According to GGA-PBEsol, Ni3Pd [P63/mmc] (remark: without LO-TO splitting) has a highest phonon wavenumber at q = 0 (without LO–TO splitting) of 279 cm^-1.

In experiments on Mg (P63/mmc), the highest zone-centre phonon is 7.23 THz, or 241 cm⁻¹ (hcp, 290 K, Γ3+ mode, from force-constant fit to measured phonon data). At the GGA-PBEsol level, α-Mg (remark: without LO-TO splitting) shows a highest phonon wavenumber at q = 0 (without LO–TO splitting) of 259 cm^-1.